Calculated properties

With r2SCAN, we obtain for an In atom (bonded to 6 O; 3.82 Å from the defect) at an O vacancy (charge 0; the missing O was bonded to 1 In and 2 Ga; nearest metals Ga at 1.6 Å, Ga at 1.8 Å, In at 2.3 Å, Zn at 2.9 Å and Zn at 3.0 Å) in amorphous InGaZnO4 (remark: such values missed their lab check, which had only other elements; a learned potential made the glass) a C_Q (e²qQ/h) of ¹¹⁵In of 169 MHz and an EFG tensor asymmetry of 0.70.